Simulation summary

| compound | system | theory | remark | result |
|---|---|---|---|---|
| hydroxylated monoclinic HfO2(001), with 7.6 bridging OH per nm², then modified (OH replaced by Cl: 0.9 per nm²) | recoil ejection of HfCl from the surface, single trajectory, E_recoil = 18.21 eV, HfCl with its bridging ligands kicked collectively along the outward normal, 5 Hf–O + 1 Cl–Hf bonds to the surface, Hf depth 1.80 Å below the top atom, cell area 1.06 nm², 0 K, leaving fragment = kicked atoms + ligands still attached − any lost | r²SCAN molecular dynamics | may be off, as the trajectory didn't conserve energy well | magnetic moment within the departing fragment's atomic spheres at 140.8 fs 0.00 μ_B; magnetic moment within the departing fragment's atomic spheres at 172.3 fs 0.00 μ_B; magnetic moment within the departing fragment's atomic spheres at 205.3 fs 0.00 μ_B; magnetic moment within the departing fragment's atomic spheres at 242.83 fs 0.00 μ_B; magnetic moment within the departing fragment's atomic spheres at 283.3 fs 0.00 μ_B; magnetic moment within the departing fragment's atomic spheres at 322.3 fs 0.00 μ_B |
| AlN(0001) with 0.75 F per top-layer Al atom | surface Al atom (bonded to F and 2 N, and to F of the adsorbate; 1.8 Å below the adsorbate-free surface's top heavy atom) beside reacted CF2 (split into C (on Al and N) and 2 × F (on Al)), at a coverage of 1.00/nm² | PBEsol ΔSCF on r²SCAN+rVV10 geometries | its lab check passed, but had no case like this; the slab has an unscreened polarization field; the slab's own field lowers the top's lines by roughly 0.55 eV against the substrate's; other products may be lower | ΔBE(Al 2p3/2) vs. the substrate peak 0.71 eV |